N1 Ti1 (P63/mmc, No. 194), uniaxial strain ∥ [11-20]: -2%; BLYP; density of states within about 0.2 eV of the Fermi energy 0.559 states/eV per atom
Cd3Zn2S5 (R3m), -2% uniaxial strain along [11-20]; PET-OMat-S (machine-learned potential); strain energy 1.804 meV/atom; uniaxial stress (+ tensile, − compressive) -1.221 GPa
O4 Ta1 V1 (P-4m2, No. 115); rev-vdW-DF2; magnetic moment per atom 0.33 μB per atom
Br1 I1 Ni1 (R3m, No. 160); rev-vdW-DF2; largest local magnetic moment (spin contribution) 1.229 μ_B
Mg1 O2 Zn1 (P4/mmm, No. 123), uniaxial strain ∥ [100]: -1.5%; PET-OMat-S (machine-learned potential); V/N 9.9 A^3/atom
Ba1 O6 Pb2 Sr1 (Cmmm, No. 65); DFT (r2SCAN); V/N 15.3 A^3/atom
Ta2NbCo9 (P-3m1), at 2.5 GPa; DFT (LDA); density of states within about 0.4 eV of the Fermi energy 1.056 states/eV per atom
Al3 As1 P2 (Cc, No. 9); GFN1-xTB (tight binding) (remark: without LO-TO splitting); ω_max(Γ) 402 cm^-1